Within r2SCAN+rVV10, α-MoO3(010) (initially bare) after replacement of 5.4 O/nm² with 2 Cl per O (cell area 1.29 nm²) (remark: a rebuilt layer, which a real surface needn't reach; the slab may be too thin) is found to have a ΔE_vac vs. the unmodified surface (referenced to the potential deep in the slab) of -1.15 eV.

Within rev-vdW-DF2//r2SCAN+rVV10, hydroxylated α-Al2O3(1-102), with 4.1 terminal OH and 4.1 bridging OH per nm², after adsorbing 4.9 HCl per nm² (cell area 1.22 nm²) (remark: the starting surface has a lower form) is found to have a ΔE_vac vs. the unmodified surface (referenced to the potential deep in the slab) of 1.35 eV.

Within rev-vdW-DF2//r2SCAN+rVV10, initially bare 4H-SiC(11-20), after adsorbing 0.9 HBr per nm² (1.07 nm² cell) (remark: r2SCAN+rVV10 missed its lab check on level shifts) is found to have a ΔE_vac vs. the unmodified surface (referenced to the potential deep in the slab) of 0.08 eV.

Within RPBE//r2SCAN+rVV10, a restructured amorphous Si3N4 surface with F and NH, at a HF coverage of 6.9 nm⁻² (cell area 1.16 nm²) (remark: a rebuilt layer, which a real surface needn't reach; one patch of a glass that a learned potential made) is found to have a ΔE_vac vs. the unmodified surface (referenced to the potential deep in the slab) of -0.16 eV.

amorphous HfO2 with 5.0 HBr nm⁻² adsorbed on the clean surface (cell area 1.20 nm²) was studied in RPBE//r2SCAN+rVV10 (remark: a rebuilt layer, which a real surface needn't reach; one patch of a glass that a learned potential made), where its ΔE_vac vs. the unmodified surface (referenced to the potential deep in the slab) equals 0.41 eV.

diamond(100)-(2×1), with one H on each dimer atom, after replacing 4.0 H per nm² by Br (1.01 nm² cell) was studied in RPBE//r2SCAN+rVV10 (remark: r2SCAN+rVV10 missed its lab check on level shifts), where its ΔE_vac vs. the unmodified surface (referenced to the potential deep in the slab) equals 1.44 eV.

Within r2SCAN+rVV10, rutile SnO2 with 1.6 substitutions per nm² (2 F for one O) on its originally clean (110) facet (cell area 1.29 nm²) (remark: sensitive to the slab's thickness) is found to have a ΔE_vac vs. the unmodified surface (referenced to the potential deep in the slab) of 0.58 eV.

Within HSE06//r2SCAN+rVV10, 3.3 H atoms nm⁻² on initially bare Si0.5Ge0.5(100) with p(2×2) buckled dimers (cell area 1.23 nm²) (remark: one random arrangement of the alloy; r2SCAN+rVV10 missed its lab check on level shifts) is found to have a ΔE_vac vs. the unmodified surface (referenced to the potential deep in the slab) of -0.12 eV.

rutile GeO2 with 0.9 substitutions per nm² (2 Br for one O) on its originally clean (110) facet (cell area 1.07 nm²) was studied in HSE06//r2SCAN+rVV10 (remark: sensitive to the slab's thickness), where its ΔE_vac vs. the unmodified surface (referenced to the potential deep in the slab) equals -0.08 eV.

Within rev-vdW-DF2//r2SCAN+rVV10, Ta2O5 (amorphous, OH-terminated, rearranged) with Br substituted for OH at an areal density of 0.8 nm⁻² (cell area 1.27 nm²) (remark: one patch of a glass that a learned potential made; the starting surface has a lower form) is found to have a ΔE_vac vs. the unmodified surface (referenced to the potential deep in the slab) of 0.23 eV.

Ge(100)-(2×1) passivated with one H per dimer atom, in which 3.1 H/nm² have been swapped for F (cell area 1.28 nm²) was studied in HSE06//r2SCAN+rVV10 (remark: r2SCAN+rVV10 missed its lab check on level shifts), where its ΔE_vac vs. the unmodified surface (referenced to the potential deep in the slab) equals 1.25 eV.

GaN(0001) with 5.7 × 10¹⁴ HF/cm² adsorbed on an initial termination of 75% Ga–NH2 and 25% Ga–NH3 (cell area 1.05 nm²) was studied in rev-vdW-DF2//r2SCAN+rVV10 (remark: the polar slab has an unscreened field), where its ΔE_vac vs. the unmodified surface (referenced to the potential deep in the slab) equals 0.32 eV.

Within rev-vdW-DF2//r2SCAN+rVV10, AlN(0001):F (3 F per 4 top Al) + 4.0 HF nm⁻² (cell area 1.00 nm²) (remark: a rebuilt layer, which a real surface needn't reach; the polar slab has an unscreened field) is found to have a ΔE_vac vs. the unmodified surface (referenced to the potential deep in the slab) of 0.47 eV.

HCl-treated bixbyite In2O3(111) (bare before treatment, 6.8 HCl/nm² adsorbed) (cell area 1.78 nm²) was studied in HSE06//r2SCAN+rVV10 (remark: a rebuilt layer, which a real surface needn't reach), where its ΔE_vac vs. the unmodified surface (referenced to the potential deep in the slab) equals 1.72 eV.

initially clean In0.5Ga0.5As(110) after adsorption of 4.1 Cl atoms per nm² (cell area 1.46 nm²) was studied in r2SCAN+rVV10 (remark: a rebuilt layer, which a real surface needn't reach; the alloy is an ordered stand-in; this method missed its lab check on level shifts), where its ΔE_vac vs. the unmodified surface (referenced to the potential deep in the slab) equals 1.25 eV.

initially bare hexagonal La2O3(0001) after adsorption of 1.7 HBr per nm² (cell area 1.20 nm²) was studied in RPBE//r2SCAN+rVV10, where its ΔE_vac vs. the unmodified surface (referenced to the potential deep in the slab) equals 0.60 eV.